Calculated properties

trigonal ZnCdNF (#156)
functional: DFT (PBE)
density of states within about 0.2 eV of the Fermi energy: 0.198 states/eV per atom
mean Fermi velocity ⟨v_F⟩: 2.859 10⁵ m/s

NbSiC2 (P63mc)
functional: r²SCAN+rVV10
density of states within about 0.2 eV of the Fermi energy: 0.385 states/eV per atom

Ru2FeSn (Fm-3m), (110) surface, 8.7 Å film
functional: WC
density of states within about 0.2 eV of the Fermi energy: 1.038 states/eV per atom
spin polarization near the Fermi level: 25.42 %
maximum local spin moment: 2.857 Bohr magnetons

hexagonal ReNbSi (#189)
functional: DFT (PBEsol)
density of states within about 0.2 eV of the Fermi energy: 0.701 states/eV per atom

trigonal HfTe2 (hafnium ditelluride) (#164), 2D sheet, 2-layer
functional: PBE+D3(BJ)
density of states within about 0.2 eV of the Fermi energy: 0.273 states/eV per atom

CrTe (Fm-3m), (001) surface, 17.2 Å film
functional: BLYP
density of states within about 0.2 eV of the Fermi energy: 0.461 states/eV per atom
spin polarization near the Fermi level: 92.17 %
maximum local spin moment: 3.798 Bohr magnetons

PtGa, (110) film, about 10 Å thick, with Ge for the outermost Ga
functional: DFT (PBE)
density of states within about 0.2 eV of the Fermi energy: 0.390 states/eV per atom

trigonal AlCuCaSb2 (#156)
functional: DFT (PBEsol)
density of states within about 0.2 eV of the Fermi energy: 0.110 states/eV per atom

Pd (palladium), (111)-oriented surface, 20.5 Å thick film
functional: DFT (PBEsol)
density of states within about 0.2 eV of the Fermi energy: 2.280 states/eV per atom

MoTa, (010)-cut slab, slab thickness ca. 9 Å, Miller indices {110} referred to the underlying cubic lattice
functional: r2SCAN meta-GGA
density of states within about 0.2 eV of the Fermi energy: 0.768 states/eV per atom

cubic AlYLuMg(110) surface (#216), 7.6 Å thick film
functional: DFT (PBE)
density of states within about 0.2 eV of the Fermi energy: 0.714 states/eV per atom

monoclinic Cd2Au3 (#12)
functional: PW91
density of states within about 0.2 eV of the Fermi energy: 0.268 states/eV per atom

Zn3Nb, (111)-cut slab, t ≈ 9 Å, outermost Zn atoms replaced with Ag
functional: AM05
density of states within about 0.2 eV of the Fermi energy: 0.823 states/eV per atom

W2MoSi6, (001) film, about 10 Å thick ({100} on the underlying tetragonal axes), with Hf for the outermost W
functional: DFT (PBEsol)
density of states within about 0.2 eV of the Fermi energy: 0.514 states/eV per atom
maximum local spin moment: 0.012 Bohr magnetons

trigonal SnP (tin monophosphide) (#164)
functional: BLYP
density of states within about 0.2 eV of the Fermi energy: 0.119 states/eV per atom

PdSi (P213), (001) surface, 4.9 Å film
functional: WC
density of states within about 0.2 eV of the Fermi energy: 0.286 states/eV per atom

Pb2Sn2S3Se3 (C2/m), sheet, 1 layer
functional: DFT-LDA
density of states within about 0.2 eV of the Fermi energy: 0.583 states/eV per atom

tetragonal InBi (indium bismuthide) (#129), (100)-oriented surface, 9.9 Å thick film
functional: DFT (PBEsol)
density of states within about 0.2 eV of the Fermi energy: 0.415 states/eV per atom

Ag (Fm-3m)
functional: PBE+D3
density of states within about 0.2 eV of the Fermi energy: 0.258 states/eV per atom
mean Fermi velocity ⟨v_F⟩: 14.45 10⁵ m/s

cubic zirconium nitride(001) surface, 9.1 Å thick film
functional: DFT (PBE)
density of states within about 0.2 eV of the Fermi energy: 0.437 states/eV per atom

monoclinic Ga4Ni3(110) surface (#12), 10.9 Å thick film
functional: vdW-DF-C09
density of states within about 0.2 eV of the Fermi energy: 0.510 states/eV per atom

monoclinic Al2CuAu(001) surface (#11), 6.3 Å thick film
functional: DFT-LDA
remark: doubtful
density of states within about 0.2 eV of the Fermi energy: 0.382 states/eV per atom

ScN (scandium nitride), (001)-cut slab, t ≈ 11 Å, outermost Sc atoms replaced with Ti
functional: revPBE
density of states within about 0.2 eV of the Fermi energy: 0.308 states/eV per atom

hexagonal PdTiGe(10-10) surface (#189), 18.9 Å thick film
functional: DFT (PBEsol)
density of states within about 0.2 eV of the Fermi energy: 0.519 states/eV per atom

orthorhombic CrWSi4(100) surface (#65), 8.9 Å thick film
functional: DFT (PBE)
remark: doubtful
density of states within about 0.2 eV of the Fermi energy: 0.592 states/eV per atom

beta-strontium disilicide(110) surface (#141), 10.9 Å thick film
functional: r²SCAN+D4
density of states within about 0.2 eV of the Fermi energy: 0.376 states/eV per atom

cubic AcH2 (actinium dihydride) (#225), (111)-oriented surface, 16.9 Å thick film
functional: DFT (PBEsol)
density of states within about 0.2 eV of the Fermi energy: 0.257 states/eV per atom

rhombohedral Ti2O3 (titanium(III) oxide) (#167), (0001)-oriented surface, 4.6 Å thick film
functional: DFT-LDA
density of states within about 0.2 eV of the Fermi energy: 0.594 states/eV per atom

cubic Rh2LiAs(110) surface (#225), 6.2 Å thick film
functional: r²SCAN+rVV10
density of states within about 0.2 eV of the Fermi energy: 0.415 states/eV per atom

Ru (ruthenium), (0001)-oriented surface, 8.5 Å thick film
functional: DFT (PBE)
density of states within about 0.2 eV of the Fermi energy: 1.206 states/eV per atom

FeCo2Ni2 (C2/m), (100) surface, 10.6 Å film
functional: DFT (PBE)
density of states within about 0.2 eV of the Fermi energy: 1.146 states/eV per atom
spin polarization near the Fermi level: -73.97 %
maximum local spin moment: 2.752 Bohr magnetons

ZrSnSe4 (P2/m), sheet, 2 layers
functional: rVV10
density of states within about 0.2 eV of the Fermi energy: 0.226 states/eV per atom